Calculated properties

According to DFT-HSE06, Pu2NSCl2 in #26 has a calculated band gap of 1.15 eV.